DFT results

ZrSi3Ge4 [Amm2, orthorhombic]; PBE; cell volume per atom: 24.1 A^3/atom